Simulation summary

According to DFT-HSE06, missing O atom with H added, near the boundary of amorphous Al₂O₃ on amorphous InGaZnO₄ (0.2 Å into the amorphous InGaZnO4 from interface 1) (remark: one site in one model; a lower structure may be missing; the passivant doesn't stay bonded at the defect; its depth differs with its charge; not checked against measurements) has a dissociation energy for release of a free H atom, defect charge q = +2 in both initial and final states of 1.46 eV, an E_bind of H (isolated-atom reference, positive = stable against loss of the atom), EF at the amorphous InGaZnO₄ VBM of 5.39 eV and a detachment energy of hydrogen as a free atom when the Fermi level lies at midgap of amorphous InGaZnO₄ of 4.08 eV. According to PBE0-D3(BJ)//ωB97X-D3(BJ), the gas-phase dissociative ionization e⁻ + ZnMe(StBu) → Zn(StBu)⁺ + CH3 + 2 e⁻ (remark: not checked against measurements) has a thermochemical threshold at 0 K of 10.51 eV. At the r²SCAN+rVV10//rev-vdW-DF2 level, the reaction Ir(C2H4)2(acac)* + O* → Ir(C2H4)2* + CH3C(O)2CHC(CH3)O* on Ir(211) (acac: acetylacetonate) (remark: this method puts whole depositions too far uphill) shows an energy change of the surface reaction, each species adsorbed on its own of -1.03 eV. At the DFT-HSE06 level, an O vacancy near the interface of SiO₂ on the polar faces of 4H-SiC (2.6 Å into the amorphous SiO2 from interface 1, the Si face, (0001), of 4H-SiC against SiO2, at a site bonded to 2 Si, Fermi level at the VBM of 4H-SiC, against O2 molecules) (remark: one site in one model; not checked against measurements) shows a ΔEf, charge state 0 of 5.37 eV. At the DFT-HSE06 level, As(Zr) in monoclinic zirconium(IV) oxide (P2₁/c, monoclinic) (charge -2, spin 1/2, about C1 symmetry, nucleus: Zr with 7 O at 2.06 to 2.28 Å, 3.16 Å from the atom with the most spin) (remark: this charge is never the stable one; the isotropic part lacks core polarization) shows a ⁹¹Zr anisotropic hyperfine coupling constant b (A∥ = a + 2b) of 0.33 MHz. At the LAK on r²SCAN geometries level, a Zn atom (bonded to 4 O at 1.99 to 2.03 Å) in a-InGaZnO (In:Ga:Zn = 1:4:1) (defect-free, quenched sample 2) (remark: such values missed their lab check; a learned potential made the glass) shows a ⁶⁷Zn quadrupole coupling C_Q (eQV_zz/h) of 17.9 MHz. At the LDA on r²SCAN geometries level, 1/2[11̄0](111) slip in cubic InAs (indium monoarsenide) (F4̄3m, cubic) (in the shuffle set) (remark: not checked against measurements) shows an unstable stacking energy, atoms relaxed only perpendicular to the fault plane of 777 mJ/m². According to transition-state theory on r²SCAN+rVV10, WCl5 adsorbed on a full inhibitor layer of bis(dimethylamino)dimethylsilane (bound by SiMe2(NMe2)2 + H* → SiC4H12N* + C2H7N; 1.8 per nm²), less one molecule per cell, on amorphous Al2O3 with 7.2 OH per nm² (1.11 nm² cell, gas at 10 Pa) (remark: not checked against measurements; one patch of a glass that a learned potential made; the slab has a lower form; with estimated vibrations) has a common logarithm of the fraction of sites occupied by the intact molecule at equilibrium at 400 °C, disregarding reactions of -0.9.